First-principles data

According to GGA-PBEsol, Ba$_\text{La}$ in LaY$_{2}$AlC [P2/m] (1-in-6 replacement) has a ΔE$_{sub}$ of 1.64 eV.